First-principles data

Within rev-vdW-DF2//r2SCAN+rVV10, B<sub>2</sub>H<sub>6</sub> adsorbate on non-crystalline Al<sub>2</sub>O<sub>3</sub> with an areal density of 7.2 OH groups per nm² (coverage 0.90 per nm², reacted: 1 of its B on 1 O, rearranged, and in the adsorbate 1 B-H bond opened) (remark: not checked against measurements; one small patch, and a learned potential made the glass; the surface is metastable, as it has a lower form; other products may be lower) is found to have a reactive adsorption energy from the gas (negative if exothermic) of -0.90 eV. Within r2SCAN+rVV10 on rescaled r2SCAN geometries, a P interstitial defect (P<sub>i</sub>) in cubic Rh in Fm-3m (ground-state site, P–Rh coordination number 6, phosphorus uptake from PH<sub>3</sub> with H<sub>2</sub> evolution) (remark: not checked against measurements) is found to have a solution energy (without zero-point energy) of 0.70 eV and a solution energy (with zero-point energy from r2SCAN) of 0.55 eV. An O atom (neighbours Ga at 1.91 Å (which has 5 O), Zn at 2.01 Å (4 O), In at 2.17 Å (5 O), In at 2.21 Å (5 O); 2.6 Å from the defect) at an O vacancy (charge +2; the missing O was bonded to 2 In, 1 Ga and 1 Zn; nearest metals In at 2.3 Å, Zn at 2.4 Å, In at 2.5 Å, Ga at 2.8 Å and Zn at 3.3 Å) in amorphous InGaZnO<sub>4</sub> (a-InGaZnO<sub>4</sub>) was studied in LAK ΔSCF on r2SCAN geometries (remark: not checked against measurements; a learned potential made the glass; without the cell's charged background, about 0.2 eV higher per unit of positive charge), where its core-level O 1s binding-energy shift (relative to its element's mean in the defect-free film) equals 1.14 eV. Within PBEsol ΔSCF on r2SCAN geometries, a Ti atom (bonded to 5 N at 2.00 to 2.19 Å and 1 F at 2.21 Å; bonded to the added F; in the electrode's outer plane) at F on O's site (2.0 Å into the monoclinic HfO2(010) from the electrode's outer plane) in a stack of monoclinic HfO<sub>2</sub>(010) sandwiched between TiN(001) electrodes with an excess of 3.7 O atoms/nm² (remark: atoms' shifts narrowly missed their lab check; one small model of the interface) is found to have a core-level Ti 2p binding-energy shift (relative to the same atom without the defect) of -0.35 eV, an initial-state part of the Ti 2p shift (relative to the same atom without the defect) of -0.40 eV and a final-state (screening) part of the Ti 2p shift (relative to the same atom without the defect) of 0.05 eV. Within r2SCAN+rVV10, ZrO<sub>2</sub>, polar orthorhombic phase (Pca21) ((111) orientation, +2% biaxial strain, uniform P reversal, polar ↔ spacer layer exchange) (remark: this method missed its lab check; another path to the same state is lower; real films switch at far lower fields) is found to have an intrinsic coercive field from the path's steepest slope (forward) of 13.1 MV/cm and an intrinsic coercive field from the path's steepest slope (backward) of 13.2 MV/cm. the BBB/Ir(211) adsorption system was studied in rev-vdW-DF2, where its shortest bond from adsorbate B to surface Ir equals 2.14 Å and its B-B bond length within the adsorbate equals 1.63 Å. Within ωB97M-V//ωB97X-D3(BJ), the gas-phase dissociative ionization e⁻ + InMe2(AsH3) → InMe(AsH3)⁺ + CH3 + 2 e⁻ (remark: not checked against measurements) is found to have a thermochemical threshold energy at 0 K of 8.10 eV. An In atom (bonded to 5 O; 3.97 Å from the defect) at interstitial H (charge -1; as H on metal; nearest metals In at 1.9 Å, In at 2.0 Å, In at 2.8 Å, In at 2.8 Å and In at 3.3 Å) in amorphous In2O3 was studied in LAK on r2SCAN geometries (remark: such values missed their lab check, which had only other elements; a learned potential made the glass; usually not the lowest form at this charge), where its quadrupole coupling C_Q of ¹¹⁵In equals 178 MHz. Cr on Si's site in diamond cubic Si in Fd-3m (in the growth that favours it most, with chemical potentials relative to the elements of -0.79 eV for Cr and 0 eV for Si) was studied in r2SCAN with HSE06 band edges (remark: the defect may not keep this charge in a larger cell; not checked against measurements), where its formation energy with Fermi level at valence band top (charge +1) equals 3.31 eV and its formation energy with Fermi level at valence band top (charge -2) equals 5.88 eV. perovskite NaTaO3 ((001) film at -1% biaxial strain, space group Pnma, pseudocubic axes a ≤ b, single domain at 0 K and fixed strain) was studied in DFT (PBEsol) (remark: the same calculation in r2SCAN+rVV10 missed its lab check; the soft mode is very sensitive to the pseudopotentials), where its permittivity between fields of ±1 MV/cm (normal to the film) equals 167, its polarization induced by 1 MV/cm (normal to the film) equals 14.67 μC/cm² and its energy density stored at 1 MV/cm (normal to the film) equals 5.77 J/cm³. gaseous P(NMe2)⁺ (doublet, cation of: (dimethylamido)phosphorus) was studied in ωB97X-D3(BJ), where its P-N distance equals 1.586 Å. A free-standing 0.47 nm thick (100) film of cubic Mo in Im-3m (3-layer slab) was studied in RPBE on rescaled r2SCAN geometries, where its largest atomic magnetic moment equals 0.80 μB, its lowest atomic magnetic moment (negative if opposed to the largest) equals -0.18 μB and its net sum of the atomic magnetic moments (per 3-atom cell) equals 1.42 μB. dissociative electron ionisation of an isolated TiCl<sub>2</sub>(OH)<sub>2</sub> molecule into TiCl<sub>2</sub>(OH)⁺, neutral OH and 2 outgoing electrons was studied in r2SCAN-D4//ωB97X-D3(BJ) (remark: not checked against measurements), where its thermochemical threshold energy at 0 K equals 12.80 eV. adsorbed cyclic CH<sub>2</sub>CH<sub>2</sub>CH<sub>2</sub>CH<sub>2</sub>CH on the IrAl(110) surface exposing both Al and Ir was studied in r2SCAN+rVV10//rev-vdW-DF2 (remark: the same calculation in rev-vdW-DF2 missed its lab check), where its formation energy (against CH4(g) and H2(g)) equals 4.00 eV. An O atom (bonded to 1 In and 3 Zn; 3.78 Å from the defect) at interstitial H (charge -1; as a hydroxyl; nearest metals Zn at 2.3 Å, In at 2.6 Å, Ga at 2.7 Å, In at 2.8 Å and Ga at 2.8 Å) in amorphous indium gallium zinc oxide with an atomic ratio of In:Ga:Zn = 1:1:4 was studied in LAK on r2SCAN geometries (remark: such values missed their lab check; a learned potential made the glass; it may ionize in a larger cell; metals trap two of the electrons, and in HSE06 such forms are almost never as stable as charge +1), where its quadrupole coupling C_Q of ¹⁷O equals 2.89 MHz. the reaction Cu(hfac)* → Cu* + hfac* on Cu(111) (hfac: hexafluoroacetylacetonate) was studied in optB88-vdW//rev-vdW-DF2 (remark: the same calculation in rev-vdW-DF2 missed its lab check), where its activation barrier from the adsorbed reactant equals 0.63 eV. A Zn atom (with a share of the trapped electrons; neighbours O at 1.89, 1.98 and 2.04 Å; nearest metal Ga at 2.38 Å; 3.44 Å from the defect) at an O vacancy holding one H (charge -1; as H on metal; the missing O was bonded to 1 In, 2 Ga and 1 Zn; nearest metals Zn at 1.8 Å, In at 2.2 Å, Ga at 2.4 Å, Ga at 3.1 Å and Zn at 3.4 Å) in amorphous indium gallium zinc oxide with an atomic ratio of In:Ga:Zn = 1:2:1 was studied in LAK on r2SCAN geometries (remark: such values missed their lab check; a learned potential made the glass; it may ionize in a larger cell; metals trap two of the electrons, and in HSE06 such forms are almost never as stable as charge +1), where its quadrupole coupling C_Q of ⁶⁷Zn equals 19.0 MHz and its field-gradient asymmetry η equals 0.49. Within ωB97M-V//ωB97X-D3(BJ), gaseous AsOI2 (name: diiodooxoarsenic) is found to have a I 5p share of the extra electron's orbital in the relaxed anion of 48 %, a O 2p share of the extra electron's orbital in the relaxed anion of 30 %, a As 4p share of the extra electron's orbital in the relaxed anion of 11 %, a As 4s share of the extra electron's orbital in the relaxed anion of 10 % and a root-mean-square radius of the extra electron's orbital in the relaxed anion of 2.4 Å. Within HSE06-D3(BJ)//r2SCAN+rVV10, the reaction N-H* + Hf(NEtMe)4 → N-Hf(NEtMe)3* + HNEtMe (Hf(NEtMe)4 = tetrakis(ethylmethylamido)hafnium) at a full inhibitor layer of acetic acid (bound by AcOH + NH2* → C2H3O2* + NH3; 4.3 per nm²) on a-Si<sub>3</sub>N<sub>4</sub> slab terminated by NH<sub>2</sub> (4.3 nm⁻²) and NH (4.3 nm⁻²) (1.16 nm² surface unit cell) (remark: not checked against measurements; crowded by its periodic images; its edge-sharing tetrahedra may be unusually reactive; one patch of a glass that a learned potential made; the slab has a lower form) is found to have an activation barrier (from the adsorbed state) of 1.97 eV. Within rev-vdW-DF2, the elementary step MoO<sub>2</sub>Cl<sub>2</sub>* + * → MoO<sub>2</sub>Cl* + Cl* on Mo<sub>3</sub>Si(110) with Si termination (remark: it probably has a faster way to split) is found to have a Mo-Cl distance in the transition state (breaking bond) of 3.25 Å, a magnitude of the transition state's imaginary frequency (rigid slab) of 71 cm-1, a net Bader charge on the adsorbate in the transition state of -2.20 e and a zero-point correction to the forward barrier of -0.01 eV. Within RPBE, CF on θ = 0.25 ML O (hcp hollows, 2×2) on Ru(0001) (intact molecule, surface coverage 0.99 nm^-2) (remark: at best metastable, as a reacted form is lower in r2SCAN+rVV10) is found to have a shortest bond from adsorbate C to surface Ru of 2.02 Å. Within r2SCAN meta-GGA, a Zn atom (bonded to 5 O; 3.17 Å from the defect) at an O vacancy holding one H (charge +1; as H on metal; the missing O was bonded to 2 In and 2 Zn; nearest metals In at 2.1 Å, Zn at 2.2 Å, In at 2.5 Å, Zn at 2.7 Å and Zn at 2.7 Å) in indium zinc oxide (amorphous, 1 In per 3 Zn) (remark: not checked against measurements; a learned potential made the glass; without the cell's charged background, about 0.2 eV higher per unit of positive charge; with the core hole its sign may differ) is found to have an initial-state Zn 1s binding-energy shift (relative to its element's mean in the defect-free film) of -0.26 eV and an initial-state Zn 1s binding-energy shift (relative to the same atom without the defect) of -0.04 eV. Within ωB97X-D3(BJ), gaseous ZrCpCl (name: chloro(cyclopentadienyl)zirconium) is found to have a shortest Zr-C distance (center to ligand) of 2.426 Å, a longest Zr-C distance (center to ligand) of 2.517 Å, a Zr-Cl distance of 2.388 Å and a Cl-Zr-Cp angle of 176 degrees. Within TASK on r2SCAN geometries, SnO<sub>2</sub>:Mo (P42/mnm, 3.12% of Sn sites, [Mo] = 8.6×10²⁰ cm⁻³) (periodic charge-neutral doping, pristine r2SCAN lattice constants, SOC not included) (remark: not checked against measurements) is found to have a share of the conduction band edge on Mo of 0.5 % and a spin splitting of the conduction band edge (minority minus majority) of 0.018 eV. Vacancy-mediated migration of Si in cubic W in Im-3m (on the W sublattice, in a pair with one W vacancy) was studied in optB86b-vdW on r2SCAN geometries (remark: the same calculation in r2SCAN missed its lab check on differences between solutes), where its activation energy of diffusion with equilibrium vacancies equals 4.81 eV and its activation energy of diffusion at a fixed vacancy concentration equals 1.54 eV. Within r2SCAN meta-GGA, an O atom (bonded to 3 In at 2.09 to 2.13 Å) in amorphous In-Ga-Zn oxide (In:Ga:Zn = 5:1:6) (defect-free, quenched sample 3) (remark: such values missed their lab check; a learned potential made the glass) is found to have a quadrupole coupling C_Q of ¹⁷O of 2.84 MHz and a field-gradient asymmetry η of 0.16. the gas-phase reaction AlHMe2 → AlHMe + Me was studied in r2SCAN-D4//PBE0-D3(BJ) (remark: not checked against measurements), where its bond dissociation enthalpy at 298 K equals 319.4 kJ/mol. Within PBEsol + Landauer transport, the bcc Mo(110) / Al2Mo-terminated R-3c Al5Mo(0001) junction (listed bottom to top, 15:5 surface-cell match, strain ≤ 2.7%, close-packed rows parallel) (remark: the same calculation in r2SCAN missed its lab check on sharp joins of pure metals; an idealized interface) is found to have a specific resistance of 3.10 fΩ m², a mean electron reflection probability (incident from the lower Mo) of 82.7 %, a mean electron reflection probability (incident from the upper Al5Mo) of 46.5 % and a Landauer conductance per area of 0.2084 ×10¹⁵ S/m². Within r2SCAN+rVV10, one Hf atom on a free-standing trigonal-prismatic (1H) MoS<sub>2</sub> monolayer missing two adjacent S atoms from its upper face (adsorbed state for incidence from below) is found to have a Bader charge of Hf of 1.64 e, a Hirshfeld moment of Hf of 0.02 μB, a net spin moment of 0 μB, a shortest Hf-S distance of 2.30 Å and a shortest Hf-Mo distance of 2.61 Å. A Zn atom (bonded to 5 O; to 4 O without the defect; 3.33 Å from the defect) at an O vacancy (charge 0; the missing O was bonded to 3 Ga; nearest metals Ga at 1.4 Å, Ga at 1.6 Å, Ga at 3.3 Å, Zn at 3.3 Å and Zn at 3.3 Å) in amorphous indium gallium zinc oxide with an atomic ratio of In:Ga:Zn = 1:3:2 was studied in r2SCAN meta-GGA (remark: such values missed their lab check; a learned potential made the glass), where its quadrupole coupling C_Q of ⁶⁷Zn equals 28.0 MHz and its field-gradient asymmetry η equals 0.31. the aqueous cleavage of the Si-H bond of Si(SiH3)(OH)2-H (a cluster model of silicon) by F⁻ (3 further explicit waters, etchant at 1 mol/L, associative path) was studied in PBE0-D3(BJ)/SMD//B3LYP-D4 (remark: this method missed its lab check; the change with temperature is unreliable), where its log10 of the Eyring rate per bond in s⁻¹ (80 °C, 1 mol/L of etchant) equals 1.5. Within HSE06+rVV10 on r2SCAN+rVV10 geometries, single Ga atom on freestanding pristine monolayer 1H-WS<sub>2</sub> (remark: not checked against measurements) is found to have a barrier to pass through the sheet from where it lands of 5.56 eV.